Calculated properties

| crystal | space group | system | functional | result |
|---|---|---|---|---|
| orthorhombic Zr2ScP(001) slab | Cmcm, no. 63 | 12.5 Å film | PET-MAD-S 1.6 (machine-learned potential) | surface formation energy 2.19 J m⁻² |
| Mg5Rh4In | P4/mmm | (110) surface, 4.4 Å film | HISS | electronic DOS in a window of about ±0.2 eV centered on the Fermi energy 0.459 states/eV per atom |